Computed values

compound & symmetry & system & method & remark & E$_f$ [eV atom⁻¹] & experiment \\
\hline
ordered In$_{0.5}$Ga$_{0.5}$AlO$_3$ & Cm & - & PBEsol+D3(BJ) & doubtful: it includes the strain energy of another functional's geometry & -2.37 & - \\
rhombohedral cesium germanium bromide & - & - & LDA & doubtful & -1.52 & - \\
titanium tetrachloride & P2/c & - & vdW-DF-cx & - & -1.90 & - \\
ordered Sn$_{0.5}$Ge$_{0.5}$Sb$_2$Se$_4$ & Cm & freestanding sheet, 1 layer & LDA & doubtful: it includes the strain energy of another functional's geometry & -0.24 & - \\
ordered Mg$_{0.5}$Cd$_{0.5}$I$_2$ & C2/m & - & LDA & doubtful: it includes the strain energy of another functional's geometry & -1.17 & - \\
titanium nitride & - & - & LDA & - & -2.43 & formation enthalpy = -1.744 eV/atom (face-centred cubic, 298 K) \\
InAl$_4$GaN$_6$ & Cm & - & PET-MAD-S 1.6 (machine-learned potential) & - & -1.20 & - \\
Ge$_5$Si & Imm2 & - & PBE & - & 0.01 & - \\
InGaAl10N6P6 & P1 & - & PBE+D3 & doubtful: it includes the strain energy of another functional's geometry & -0.61 & - \\
ordered Cd$_{0.5}$Zn$_{0.5}$PS$_3$ & C2 & - & rev-vdW-DF2 & doubtful: it includes the strain energy of another functional's geometry & -0.51 & - \\
Ag2As2S3TeSe2 & Cm & - & PBE & - & 0.01 & - \\
HfZrCN & Pmn21 & - & PBE & - & -1.20 & - \\
ordered BaZr$_{0.5}$Ti$_{0.5}$O$_3$ & Fm$\bar{3}$m & - & PBE & - & -3.22 & - \\
Sn2Si3Ge5 & Imm2 & - & PET-OMAD-S (machine-learned potential) & - & 0.05 & - \\
HfZr3Si3Ge & Pm & - & SCAN & doubtful: it includes the strain energy of another functional's geometry & -0.90 & - \\
ordered Mg$_{2.5}$Zn$_{2.5}$Ag & Pm & - & PET-OMAD-S (machine-learned potential) & - & 0.00 & - \\